Within CHGNet 0.3.0 (machine-learned potential), tetragonal Cu2CeSiGe (100) [I4mm, no. 107] (film 4.1 angstroms in thickness) is found to have a surface formation energy of 0.82 J/m².
Within rev-vdW-DF2, trigonal Si2CGe (11-20) [P3m1, no. 156] (film 3.5 angstroms in thickness) (remark: doubtful: it includes the strain energy of another functional's geometry) is found to have a surface formation energy of 0.90 J/m².
A (100)-oriented slab of WP (tungsten phosphide) (≈9-Å-thick layer) was studied in GGA-PBE, where its WF equals 4.94 eV.
α-cadmium indium selenide was studied in GGA-PBE, where its a-axis length equals 5.891 Å and its cell parameter along the c axis equals 6.084 Å. In the lab, CdIn2Se4 (P-42m) shows a = 5.823 Å (298 K, a = c).
monoclinic GaInO3 (100) [C2/m, no. 12] (film 12.7 angstroms in thickness) was studied in PBE+D3(BJ), where its valence band maximum below the vacuum level equals 6.76 eV.
tetragonal ordered Zr0.5Ti0.5N (110) [P4/mmm, no. 123] (film 4.4 angstroms in thickness) was studied in LDA (VWN) (remark: doubtful: it includes the strain energy of another functional's geometry), where its surface formation energy equals 1.73 J/m².
tetragonal ordered NaBr0.5Cl0.5 (110) [P4/mmm, no. 123] (film 11.5 angstroms in thickness) was studied in PBE0@PBE, where its calculated bandgap equals 6.62 eV.
Tin incorporated on the silicon sublattice (Sn_Si) in orthorhombic platinum silicide (12.5% Sn substitution) was studied in r²SCAN, where its average DOS within approximately ±0.4 eV of the Fermi level equals 0.234 states/eV per atom.
Within GFN1-xTB (tight binding), bromine incorporated on the selenium sublattice (Br_Se) (site 2 of 4) in orthorhombic MoWNb2Se8 [Pmm2, no. 25] (1 in every 16 substituted) is found to have an average DOS within approximately ±0.4 eV of the Fermi level of 0.473 states/eV per atom.
L21 SnTiRu2 (110) (film 8.8 angstroms in thickness) was studied in DFT-LDA, where its WF equals 4.63 eV.
Within DFT-LDA, rhombohedral TaTiSi2 [R-3m, no. 166] is found to have a calculated bandgap of 0.00 eV.
Within PBE+D3(BJ), a two-dimensional structure of monoclinic ordered SnS1.4Se0.6 [Cm, no. 8] (2L) (remark: doubtful) is found to have a valence band maximum below the vacuum level of 6.12 eV.